Calculated properties

Compound  Symmetry  Method  DOS within ~0.4 eV of E$_F$ [states/eV per atom]
MnRh$_2$Ti$_3$  P4/mmm, tetragonal  PBEsol  0.783